DFT results

formula, space group, theory, bulk modulus B0 [GPa]
Ba1 Bi1 Mo1 O6, No. 149, SevenNet-l3i5 (machine-learned potential), 66
Bi1 O5 P1, No. 15, PET-OMat-S (machine-learned potential), 58
pseudocubic Si3P4, P-43m, GGA-PBEsol, 75
Al5 P4 Sb1, No. 8, GGA-PBEsol, 78